Computed values

Pt2Ge (space group P63/mmc) | GGA-PBE (remark: doubtful: it includes the strain energy of another functional's geometry) | formation enthalpy: -0.18 eV atom⁻¹